Computed values

Calculations on Cu$_{2}$KPaSe$_{4}$(001) surface in C2/m with r2SCAN (remark: may be polar) yield a surface energy per unit area of 0.40 J m⁻².
Calculations on LaMoO$_{28}$Si$_{8}$Y$_{6}$(011) surface in P1 with r2SCAN yield a surface energy per unit area of 1.17 J m⁻².
Calculations on In$_{17}$Li$_{3}$N$_{18}$(100) surface in Pm with r2SCAN yield a surface energy per unit area of 1.31 J m⁻².
Calculations on BBe$_{2}$N$_{4}$P(112) surface in I-4 with r2SCAN yield a surface energy per unit area of 2.92 J m⁻².
Calculations on the (103) surface of DyCo2B2 in I4/mmm (no spin) with r2SCAN yield a surface energy per unit area of 2.25 J m⁻².
With r²SCAN+rVV10, we obtain for As$_{3}$Br$_{2}$ClZn$_{6}$(061) surface in Pbam a surface energy per unit area of 0.48 J m⁻².
With r2SCAN, we obtain for BaIn$_{3}$O$_{12}$Ta$_{4}$(10-11) surface in R-3m a surface energy per unit area of 0.96 J m⁻².
With r2SCAN, we obtain for Co$_{2}$GeTeTi$_{2}$(101) surface in P-4m2 (no spin) (remark: may be polar) a surface energy per unit area of 1.75 J m⁻².
Calculations on AlLiMgZr(111) surface in F-43m with r2SCAN yield a surface energy per unit area of 1.14 J m⁻².
Calculations on ordered Ba$_{0.25}$Sr$_{0.75}$Te$_{0.5}$Se$_{0.5}$(001) surface in P4/nmm with r2SCAN yield a surface energy per unit area of 0.32 J m⁻².
Calculations on BeC$_{2}$Si$_{2}$(0001) surface in P3m1 with r2SCAN yield a surface energy per unit area of 2.42 J m⁻².
Calculations on GeSbZr(001) surface in P4/nmm with r2SCAN yield a surface energy per unit area of 0.85 J m⁻².
Calculations on the (110) surface of Sr4HfIr2TaO12 in P-1 with r2SCAN (remark: perhaps lowered by a distortion) yield a surface energy per unit area of 1.47 J m⁻².
Calculations on AlNZr$_{2}$ MAX phase(21-30) surface with r2SCAN yield a surface energy per unit area of 1.86 J m⁻².
Calculations on the (010) surface of Cu3Zn2TaO6 in C2/m with r2SCAN yield a surface energy per unit area of 0.67 J m⁻².
Calculations on Al$_{4}$GePd$_{8}$Zn$_{3}$(321) surface in Pm-3m with r2SCAN yield a surface energy per unit area of 1.35 J m⁻².
Calculations on B$_{8}$Ca$_{23}$HgO$_{24}$Sb$_{8}$(11-22) surface in P3 with r2SCAN yield a surface energy per unit area of 0.95 J m⁻².
Calculations on Cr$_{3}$Nb$_{9}$S$_{16}$(001) surface in P2$_{1}$ with r2SCAN yield a surface energy per unit area of 1.26 J m⁻².
With r2SCAN, we obtain for Al$_{8}$F$_{3}$Ga$_{7}$H$_{2}$K$_{15}$NO$_{28}$(011) surface in P1 (remark: perhaps lowered by a distortion) a surface energy per unit area of 0.87 J m⁻².
Calculations on the (10-1) surface of CuV2O6 in C2/c with r2SCAN yield a surface energy per unit area of 0.83 J m⁻².
Calculations on D022 Ga$_{3}$Hf(213) surface in I4/mmm with r2SCAN yield a surface energy per unit area of 1.45 J m⁻².
Calculations on Al$_{3}$CoTi$_{2}$(001) surface in P-4m2 with r2SCAN yield a surface energy per unit area of 1.67 J m⁻².
With r2SCAN, we obtain for AlPt$_{6}$Zn(112) surface in P4/mmm a surface energy per unit area of 1.67 J m⁻².
Calculations on Os$_{3}$Sc$_{2}$W(11-20) surface in P-3m1 with r2SCAN yield a surface energy per unit area of 2.68 J m⁻².